First-principles data

DFT (r2SCAN) run on tetragonal La2Ni4PtAs3 (P-4m2) finished: interband ε2 at 3 eV = 10, interband ε2 at 5 eV = 8.4